Simulation summary

Al4CuPt in Cmmm, at a pressure of 3 GPa by DFT-r2SCAN -> density of states within about 0.2 eV of the Fermi level 0.308 states/eV per atom
SiC in Imm2 by DFT-PBE -> density of states within about 0.2 eV of the Fermi level 0.212 states/eV per atom